DFT results

At the ωB97M-V/C-PCM//B3LYP-D4 level, Ga–N bond scission in GaCl2(H2O)-NH2, a molecular model of GaN, via acidic hydrolysis with H3O⁺ in water (hydrolytic pathway, 1 M etchant, 3 added explicit waters) (remark: this method missed its lab check; includes the metal's uptake of water; the metal may hold too few waters) shows a ΔGRC relative to isolated reactants (T = 25 °C) of 12.4 kJ mol⁻¹, a Gibbs energy of the transition state relative to the separated reactants (Ga-N breaks and H transfer, 25 °C) of 54.7 kJ/mol and a ΔG(separated reactants → product complex) at 25 °C of -0.7 kJ mol⁻¹.
According to ωB97X-D3(BJ), the gas-phase reaction HfCpCl3 + cyclo[CH2SiH2CH2SiH2] → Hf(CH2SiH2CH2SiH2Cl)CpCl2 (second reactant: a molecular model of a carbosilane ring of two Si; surface modeled: a low-k organosilicate) has a Hirshfeld (stockholder) charge of hafnium in the product of 0.58 e and a Hirshfeld atomic charge of the silicon at the reaction centre in the product of 0.35 e.
At the LAK on r²SCAN geometries level, a Zn atom (bonded to 4 O; 3.66 Å from the defect) at an O vacancy (charge 0; the missing O was bonded to 1 Ga and 3 Zn; nearest metals Zn at 1.3 Å, Zn at 1.6 Å, Zn at 1.8 Å, Ga at 2.3 Å and Zn at 3.3 Å) in amorphous oxide of Ga and Zn in the atomic ratio 1:5 (remark: such values missed their lab check; a learned potential made the glass) shows a C_Q (e²qQ/h) of ⁶⁷Zn of 21.5 MHz.
According to PBE0-D3(BJ)/SMD//B3LYP-D4 with 12 explicit outer waters, the aqueous equilibrium [Ti(H2O)6]³⁺ ⇌ [Ti(OH)(H2O)5]²⁺ + H⁺ (remark: the same calculation in ωB97M-V/SMD missed its lab check; the method's mean absolute error on like measurements is 2.2 log units) has a pKa value at 25 °C of 0.3.
According to r²SCAN+rVV10, the reaction [C5H7O2]* + Mo(C6H6)2 → [C5H7O2]Mo(C6H6)* + C6H6 at a full inhibitor layer of acetylacetone (enol) (bound by Hacac → C5H7O2* + ½ H2; 3.3 per nm²) on bare Mo(110) (1.54 nm² cell) (remark: not checked against measurements; a structure isn't fully relaxed; from a constrained structure, not a true saddle; the true top may be higher) has a transition-state energy relative to the separated reactants of 1.08 eV.
At the scalar-relativistic r²SCAN level, an isolated Mn⁰–In⁰ atom pair (lowest electronic state found, positive when In carries the partial positive charge) shows a permanent dipole moment (PDM) at R = 1.3 Å of -2.52 D, a permanent dipole moment (PDM) at R = 1.4 Å of -0.53 D, a permanent dipole moment (PDM) at R = 1.5 Å of -0.60 D, a permanent dipole moment (PDM) at R = 1.6 Å of -0.71 D, a permanent dipole moment (PDM) at R = 1.8 Å of -0.92 D and a permanent dipole moment (PDM) at R = 2 Å of -1.10 D.
At the r²SCAN on HSE06 geometries level, the O_i defect in monoclinic HfZrO4 (hafnium zirconate) (space group #7) (polar orthorhombic phase, Hf and Zr in alternate (001) planes, charge -1, spin 1/2, about C1 symmetry, nucleus: O with 1 O at 2.00 Å, 2 Zr at 2.07 to 2.09 Å and 1 Hf at 2.33 Å, part of the defect, 2.0 Å from the atom with the most spin) (remark: this charge is never the stable one; in a test radical the isotropic part was over 25% off the all-electron value) shows a ¹⁷O isotropic hyperfine coupling constant of -98.6 MHz and a ¹⁷O anisotropic HFCC A_aniso (A∥ = A_iso + 2A_aniso) of -61.3 MHz.
At the ωB97M-V//ωB97X-D3(BJ) level, the gas-phase reaction Ru(C2H5)Cp(CO)2 + SiF(OSiH3)3 → RuCpF(CO)2 + Si(OSiH3)3(CH2CH3) (second reactant: a molecular model of a fluoride; surface modeled: silica) (remark: not checked against measurements) shows a ΔH_rxn at 298 K of 129.7 kJ mol⁻¹, a Gibbs free energy of reaction at 100 °C and 1 bar of 124.9 kJ mol⁻¹, a Gibbs free energy of reaction at 200 °C and 1 bar of 123.7 kJ mol⁻¹, a Gibbs free energy of reaction at 300 °C and 1 bar of 122.4 kJ mol⁻¹ and a Gibbs free energy of reaction at 400 °C and 1 bar of 121.1 kJ mol⁻¹.